HSE06-D3(BJ)//r2SCAN+rVV10 run on amorphous SiO2 with 4.1 OH/nm², reaction [C6H4N3]* + MoO2Cl2 → Cl* + [C6H4N3]MoO2Cl at a full inhibitor layer of benzotriazole (bound by benzotriazole + OH* → C6H4N3* + H2O; 2.1 per nm²), surface cell area 1.45 nm² (remark: not checked against measurements; an unconfirmed saddle; one patch of a glass that a learned potential made; the slab has a lower form) finished: transition-state energy relative to the separated reactants = 0.20 eV, Ea from the adsorbed state = 1.40 eV